With DFT-HSE06, we obtain for Fe1 O2 Tl1 (space group I-42d) a volume of 16.7 Å3/atom.
Calculations on Ti$_{7}$AlH$_{2}$ (space group Fm-3m, cubic) with DFT-r2SCAN yield a volume of 13.8 Å3/atom.
Calculations on Zr2NiAl3 (space group P63/mmc) with DFT-r2SCAN yield a mass density of 5.38 g/cm^3, a signed distance to the hull of all other phases (positive above) of 9 meV atom⁻¹, a cohesion energy of 5.10 eV per atom and an electronic density of states at the Fermi level N(E$_{F}$) of 0.60 per eV per atom.
Calculations on TaNiGa (space group Cmcm, orthorhombic) with r2SCAN+rVV10 yield a volume of 13.7 Å3/atom.
With r2SCAN+U, we obtain for Tl$_{2}$NiMnO$_{6}$ (space group R-3, rhombohedral) a calculated smallest direct gap of 1.38 eV.
With DFT-r2SCAN, we obtain for LiLa$_{2}$RuO$_{6}$ (space group P4$_{2}$/n, tetragonal) a net magnetization of 0.00 μB/atom.
With DFT-r2SCAN, we obtain for LiGeIrO$_{4}$ (space group Imma, orthorhombic) a net magnetization of 0.00 μB/atom.
Calculations on ordered Sn$_{0.5}$Ge$_{0.5}$Te (space group Cm, monoclinic) with rev-vdW-DF2 yield a calculated electronic band gap of 0.41 eV.
Calculations on Na$_{2}$CaCd$_{3}$ (space group P6$_{3}$/mmc, hexagonal) with DFT-PBE yield a volume of 29.1 Å3/atom.
With r2SCAN+rVV10, we obtain for Ac3SbTe3 (space group R3c) a mass density of 7.94 g/cm^3, a signed distance to the hull of all other phases (positive above) of -30 meV atom⁻¹ and a cohesion energy of 4.95 eV per atom.
Calculations on Zn(IO$_{3}$)(OH) (space group Cc, monoclinic) with DFT-HSE06 yield a calculated electronic band gap of 4.99 eV.
Calculations on NaLi2AlH6 (space group R3) with DFT-r2SCAN yield a volume of 9.5 Å3/atom.
Calculations on Li$_{3}$Tl$_{2}$CuFe$_{2}$Se$_{6}$ (space group P2, monoclinic) with DFT-r2SCAN yield an enthalpy of formation of -0.71 eV per atom.
Calculations on K$_{4}$Th$_{3}$O$_{8}$ (space group C2/m, monoclinic) with DFT-PBE yield a mass density of 5.34 g/cm^3, a signed distance to the hull of all other phases (positive above) of 97 meV atom⁻¹ and a cohesion energy of 5.91 eV per atom.
With DFT-r2SCAN, we obtain for Cu2Sb-type MnZnSb (space group P4/nmm) a volume of 19.0 Å3/atom.
With DFT-r2SCAN, we obtain for HfSn$_{2}$O$_{6}$ (space group Pnnm, orthorhombic) a mass density of 7.70 g/cm^3, a signed distance to the hull of all other phases (positive above) of 17 meV atom⁻¹ and a cohesion energy of 5.82 eV per atom.
With DFT-r2SCAN, we obtain for ordered Sr$_{0.5}$Ca$_{0.5}$F$_{2}$ (space group Pmc2$_{1}$, orthorhombic) a mass density of 4.17 g/cm^3 and a cohesion energy of 5.43 eV per atom.
With DFT-HSE06, we obtain for Ba3WO6 (space group Fm-3m) a calculated smallest direct gap of 4.15 eV, a calculated band gap including spin-orbit coupling of 4.11 eV, a mass density of 6.66 g/cm^3 and a signed distance to the hull of all other phases (positive above) of 102 meV atom⁻¹.
With DFT-PBE, we obtain for FeZrF6 (space group Fm-3m) a net magnetization of 0.50 μB/atom.
With DFT-r2SCAN, we obtain for CsRbCaSi4 (space group P21/m) an enthalpy of formation of -0.24 eV per atom.
With DFT-PBE, we obtain for Ti$_{3}$TaAl$_{4}$ (space group I4/mmm, tetragonal) a net magnetization of 0.00 μB/atom.
Calculations on Zr2Ti2As3 (space group I213) with DFT-r2SCAN yield an enthalpy of formation of -1.02 eV per atom.
Calculations on CoBe$_{5}$ (space group F-43m, cubic) with DFT-r2SCAN (remark: the magnetic order is undecided) yield a maximum local magnetic moment of 0.13 Bohr magnetons, a magnetization of 0.03 T, an absolute DOS spin polarization at E$_{F}$ of 19 % and a magnetic energy difference ΔE = E$_{other}$ − E$_{FM}$ (lowest-energy other order) of 0.0 meV per magnetic atom.
Calculations on Li2MnOSe (space group Pmma) with a test of r2SCAN's magnetic order (no splitting calculated) yield a mean AM spin splitting at the HSE06 level of 0.000 eV.